formula & system & theory & remark & net GPC (Ru, 100 °C) [atoms/nm²] & net GPC (Ru, 200 °C) [atoms/nm²] & net GPC (Ru, 300 °C) [atoms/nm²] & net GPC (Ru, 400 °C) [atoms/nm²] \\
\hline
thermal ALD of Ru on Ru(0001) using Ru(MeCp)2 followed by (CH3)3CNH2 & doses: 10 Pa for 2 s then 100 Pa for 10 s, with 5 s purges & a mean-field microkinetic model on optB88-vdW//rev-vdW-DF2 (worse than guessing on published processes) & this model missed its lab check; the model has no sink for the precursor's carbon, so any that stays limits growth; no growth of Ru, with solid C favoured; that may be false, as this functional puts deposition too far uphill & 0.00 & 0.00 & 0.00 & 0.00 \\